Computed values

Compound  Space group  Method  Result
SrYCuTe3  Cmcm  the study of doping limits (r2SCAN+rVV10, against HSE06's band edges)  n-type pinning energy below the CBM 0.444 eV; EF − EV at the p-type doping limit -0.23 eV
NaTe  Pbcn  the study of doping limits (r2SCAN+rVV10, against HSE06's band edges)  n-type pinning energy below the CBM 0.05 eV; EF − EV at the p-type doping limit 0.13 eV
Na2Zn2Se3  C2/c  the study of doping limits (r2SCAN+rVV10, against HSE06's band edges)  n-type pinning energy below the CBM 0.45 eV; EF − EV at the p-type doping limit 0.41 eV
chalcopyrite MgSiP2  I-42d  the study of doping limits (r2SCAN, against HSE06's band edges)  n-type pinning energy below the CBM -0.44 eV; EF − EV at the p-type doping limit 0.29 eV; max(n-type doping limit below CBM, p-type doping limit above VBM) 0.29 eV
Mg30CdZnO32  P4/mmm  the study of doping limits (r2SCAN, against HSE06's band edges)  n-type pinning energy below the CBM 2.29 eV; EF − EV at the p-type doping limit 0.09 eV
Lu2GeO5  C2/c  the study of doping limits (r2SCAN, against HSE06's band edges)  n-type pinning energy below the CBM 1.07 eV; EF − EV at the p-type doping limit 1.22 eV
InAsSe  Pnma  the study of doping limits (r2SCAN+rVV10, against HSE06's band edges)  n-type pinning energy below the CBM -0.09 eV; EF − EV at the p-type doping limit -0.12 eV
Cu6TaNbS8  P-4m2  the study of doping limits (r2SCAN, against HSE06's band edges)  n-type pinning energy below the CBM 0.68 eV; EF − EV at the p-type doping limit -0.19 eV; doping limit (lesser of n-type and p-type) -0.19 eV
MgGa2Te4  I-4  the study of doping limits (r2SCAN, against HSE06's band edges)  n-type pinning energy below the CBM 0.68 eV; EF − EV at the p-type doping limit 0.67 eV; doping limit (lesser of n-type and p-type) 0.67 eV
KAg3Te2  C2/m  the study of doping limits (r2SCAN+rVV10, against HSE06's band edges)  n-type pinning energy below the CBM 0.22 eV; EF − EV at the p-type doping limit -0.30 eV
BaBeS2  I-42d  the study of doping limits (r2SCAN, against HSE06's band edges)  n-type pinning energy below the CBM 1.23 eV
Cu2BeSnSe4  I-4  the study of doping limits (r2SCAN+rVV10, against HSE06's band edges)  n-type pinning energy below the CBM 0.45 eV; EF − EV at the p-type doping limit 0.00 eV
Ge2As2Te5  P-3m1  the study of doping limits (r2SCAN+rVV10, against HSE06's band edges)  n-type pinning energy below the CBM 0.66 eV; EF − EV at the p-type doping limit -0.01 eV
LaIn3S6  P21/m  the study of doping limits (r2SCAN, against HSE06's band edges)  n-type pinning energy below the CBM -0.05 eV
Cu2ZnSnS4  I-4  the study of doping limits (r2SCAN, against HSE06's band edges)  n-type pinning energy below the CBM 0.46 eV; EF − EV at the p-type doping limit 0.21 eV
Sr3GeS4  Pmn21  the study of doping limits (r2SCAN+rVV10, against HSE06's band edges)  n-type pinning energy below the CBM 1.38 eV; EF − EV at the p-type doping limit 0.28 eV